Simulation summary

According to r2SCAN+SOC, a sheet of NbTe5 (Cmcm) (2 layers) has a calculated E_gap of 0.0 eV.

According to GLLB-SC, PtI2Br (C2/c) has a calculated E_gap of 0.6 eV.

According to HISS, the rhombohedral Rh-Ni-Al compound Rh2NiAl4 (0001) surface (No. 166) (13.3 Å thick layer) has a calculated E_gap of 0.0 eV.

According to HSE06, the (100) surface plane of orthorhombic samarium rhodium oxide (SmRhO3) (No. 62) (5.7 Å thick layer) has a calculated E_gap of 1.5 eV.

According to HISS, the (11-20) surface of SrHfP2 (R3m) (9.6 Å film) has a calculated E_gap of 0.5 eV.

According to WC, a (100) film of HfTi2Al2 (about 7 Å thick (on the ordered crystal's own axes)) has a calculated E_gap of 0.0 eV.

According to BEEF-vdW, the (100) surface plane of tetragonal silver copper tin telluride (Ag2CuSnTe4) (No. 121) (15.3 Å thick layer) has a calculated E_gap of 0.0 eV.

According to vdW-DF-C09, a (100) thin film of Y-Ni-Sn compound Y2Ni2Sn (thickness t ≈ 7 Å (ordered-cell indices)) has a calculated E_gap of 0.0 eV.

According to optPBE-vdW, a (10-10) thin film of lanthanum bismuth selenide (La3Bi2Se) (~12 Å thick, indexed on the ordered crystal's axes, outermost Bi replaced by As) has a calculated E_gap of 0.0 eV.

According to HSE06+D3, TiSn2S6 (R-3) has a calculated E_gap of 1.1 eV.

At the HSE06 level, the trigonal ordered Hg0.25Zn0.75Se (11-20) surface (No. 156) (4.1 Å thick layer) shows a calculated E_gap of 3.2 eV.

According to HSE06, monoclinic Ni-Au-Sn-Pb compound Ni6Au2Sn9Pb3 (No. 6) has a calculated E_gap of 0.0 eV.

According to B1WC, rhombohedral scandium selenide (Sc2Se3) (No. 167) has a calculated E_gap of 2.0 eV. Experiment gives Sc2Se3 (Fddd) a band gap of 2.13 eV.

According to HISS, the (100) surface plane of tetragonal magnesium zinc telluride (MgZn2Te3) (No. 119) (10.9 Å thick layer) has a calculated E_gap of 3.1 eV.

At the r²SCAN level, the orthorhombic Hf-Ti-Ga compound HfTi5Ga6 (001) surface (No. 71) (6.0 Å thick layer) shows a calculated E_gap of 0.0 eV.

According to HSE06, monoclinic La-Ru-Au compound La4RuAu (No. 15) has a calculated E_gap of 0.0 eV.